vdW-DF-C09 predicts that Ta5WAs6 [Amm2] (remark: doubtful: it includes the strain energy of another functional's geometry) has an energy of formation of -0.34 eV/atom.

optB88-vdW predicts that Si substituting for Ge in LaIr2Ge [I41/amd] (25% Si) has a density of states within about 0.4 eV of the Fermi level of 0.405 states/eV per atom.

HSE06 predicts that phosphorus replacing nitrogen (site 3 of 4) in ordered Y3Sc0.5In0.5N4 [P2/m] (1 of 16 replaced) has a calculated widest gap near the Fermi level of 1.333 eV and a calculated gap between filled and empty levels of 1.333 eV.

HSE06 gives YAuSi [P-62m] a calculated band gap of 0.00 eV.